Simulation summary

r²SCAN+rVV10 predicts that a polar o-phase (Pca21) ZrO2 (100) film with 6 layers of metal ions and vacuum on both sides (polar along c, peroxide formed by adding 1 O to each face of the 26 Å² cell) (remark: not checked against measurements; it may have no barrier to the lower form; only metastable) has a surface stress along the cell's 5.06 Å edge (positive if tensile) of 0.65 N/m, a surface stress perpendicular to the cell's 5.06 Å edge (positive if tensile) of 0.81 N/m and a magnitude of the shear surface stress along the cell's 5.06 Å edge of 5.19 N/m.
RPBE on r²SCAN geometries predicts that Si_Ti in a-Ti38B25N37 (site average) (remark: not checked against measurements; a learned potential made the glass) has a substitution energy (against bulk Si and bulk Ti) of 2.96 eV.
HSE06 predicts that V_O with 2 added H near the a-Al2O3/a-InGaZnO4 interface (distance from interface 1 into the amorphous InGaZnO4: 0.2 Å) (remark: one site in one model; a lower structure may be missing; the passivant doesn't stay bonded at the defect; an unsure charge correction; its depth differs with its charge; includes a wider rearrangement of the stack; not checked against measurements) has a binding energy (positive if bound) relative to 2 separate atoms of interstitial H 4.7 Å into the amorphous InGaZnO4 (Fermi level at the VBM of amorphous InGaZnO4) of -1.33 eV and a binding energy (positive if bound) relative to 2 separate atoms of interstitial H 4.7 Å into the amorphous InGaZnO4 (Fermi level at mid-gap of amorphous InGaZnO4) of -1.33 eV.
ωB97M-V//ωB97X-D3(BJ) predicts that the gas-phase dissociation GaMe(vinyl)⁻ → GaMe + C2H3⁻ (remark: not checked against measurements) has a dissociation energy at 0 K of 2.16 eV.
HSE06 (partly with r²SCAN force constants) + T-matrix and Boltzmann transport gives Si on P's site in zinc-blende InP (F-43m) (charge -1, no free-carrier scattering, 1e20 defects/cm³) (remark: the same calculation in r2SCAN missed its lab check on dopants that give free carriers; the defect's scattering is probably a little low; the change in the bonds probably reaches beyond the atoms calculated) a reduction of the lattice thermal conductivity at 300 K of 22 % and an added thermal resistivity at 300 K of 4.0 m K/kW.
RPBE//rev-vdW-DF2 gives cleavage of hydrogen from surface-bound SiHI, with SiI and H both staying adsorbed, on NbSi2(10-12) terminated by silicon an activation barrier from the adsorbed reactant of 0.02 eV.
r²SCAN+rVV10 predicts that Ca-Si co-doped wurtzite AlN with 8.33% Ca and 8.33% Si on the cation sites ((0001) film, -3% epitaxial strain, one Al40Ca4Si4N48 SQS supercell) (remark: not checked against measurements) has a lattice constant a of 3.047 Å and a lattice constant c of 5.130 Å.
r²SCAN + T-matrix and Boltzmann transport predicts that interstitial iron in diamond (carbon) (neutral defect with 2 unpaired electrons, concentration 1 × 10²⁰ cm⁻³) (remark: this method missed its lab check; leaves out scattering by the defect's spin or reorientation) has a reduction of the lattice thermal conductivity at 300 K of 83 % and an added thermal resistivity at 300 K of 2.0 m K/kW.
PBEsol on r²SCAN geometries predicts that Si on Ti's site (0.9 Å outside the electrode's outer plane; nearest its centre are Si at 0.0 Å, O at 1.7 Å and O at 1.7 Å) in a stack of amorphous HfO2 sandwiched between TiN(001) electrodes with 5.2 additional O atoms/nm² (remark: atoms' shifts narrowly missed their lab check; one small model of the interface; the stack has a lower, rebuilt form; includes a wider rearrangement of the stack; atoms move off their sites) has an initial-state Ti 2p binding-energy shift caused by the defect (one atom 3.3 Å from the defect's centre, the higher in value of 2 sorts there) of 0.09 eV, an initial-state Ti 2p binding-energy shift caused by the defect (one atom 3.4 Å from the defect's centre) of -0.09 eV, an initial-state N 1s binding-energy shift caused by the defect (one atom 3.4 Å from the defect's centre) of -0.26 eV, an initial-state O 1s binding-energy shift caused by the defect (one atom 3.4 Å from the defect's centre) of 0.01 eV, an initial-state N 1s binding-energy shift caused by the defect (mean over 2 atoms 3.5 Å from the defect's centre) of -0.31 eV and an initial-state Ti 2p binding-energy shift caused by the defect (one atom 3.5 Å from the defect's centre, the 3rd highest in value of 3 sorts there) of 0.12 eV.
DD-RSH-CAM gives a substitutional molybdenum impurity at the titanium site in PZT 50/50 (Pb2ZrTiO6) (R3m) a distance from the Mo atom to its nearest neighbour, O (charge +2) of 1.80 Å, a displacement of the Mo atom from the lattice site (charge +2) of 0.03 Å, a distance from the Mo atom to its nearest neighbour, O (charge +1) of 1.76 Å, a displacement of the Mo atom from the lattice site (charge +1) of 0.06 Å, a distance from the Mo atom to its nearest neighbour, O (charge 0) of 1.95 Å and a displacement of the Mo atom from the lattice site (charge 0) of 0.10 Å.
r²SCAN with spin–orbit coupling + Boltzmann transport predicts that AuCu3-type ScPd3 (remark: the same calculation in r2SCAN missed its lab check) has a phonon-limited resistivity at 295 K of 11.9 μΩ cm, a phonon-limited resistivity at 373 K of 15.0 μΩ cm and a phonon-limited resistivity at 673 K of 25.0 μΩ cm.
HSE06 on r²SCAN geometries gives a Zn atom (bonded to 4 O; to 5 O without the defect; 2.10 Å from the defect) at an O vacancy (charge 0; the missing O was bonded to 2 In and 2 Zn; nearest metals In at 2.0 Å, Zn at 2.0 Å, Zn at 2.1 Å, In at 2.4 Å and Zn at 3.4 Å) in amorphous In-Zn-O with In:Zn = 1:2 (remark: such values missed their lab check; a learned potential made the glass; it may ionize in a larger cell) a quadrupole coupling C_Q of ⁶⁷Zn of 28.5 MHz.
RPBE//rev-vdW-DF2 predicts that CH3N(CH3)CHCH2 adsorbed on Ni/Si-terminated NiSi(010) (axes b < a < c) (remark: the same calculation in rev-vdW-DF2 missed its lab check) has an adsorption energy (negative if bound) of -0.72 eV and a formation energy (against CH4(g), NH3(g) and H2(g)) of 4.33 eV.
CCSD(T)//ωB97X-D3(BJ) predicts that the gas-phase dissociative electron attachment e⁻ + EtC≡CEt → CH3CH2CCCH2 + CH3⁻ (parent molecule: 3-hexyne) (remark: not checked against measurements) has a thermochemical threshold energy at 0 K of 3.24 eV.
B2GP-PLYP-D3(BJ)//ωB97X-D3(BJ) gives dissociative electron ionisation of an isolated ZrCl2(NH2) molecule into ZrCl2⁺, neutral NH2 and 2 outgoing electrons (remark: not checked against measurements) a thermochemical threshold energy at 0 K of 11.79 eV.
r2SCAN predicts that the 24 In atoms in melt-quenched amorphous InGaZnO4 (quench rate 3 K/ps) (defect-free quenched configuration #3) (remark: not checked against measurements; a learned potential made the glass) has a mean initial-state In 1s binding-energy shift (of the 9 bonded to 5 O, relative to the mean of all) of 0.08 eV and a mean initial-state In 1s binding-energy shift (of the 14 bonded to 6 O, relative to the mean of all) of -0.07 eV.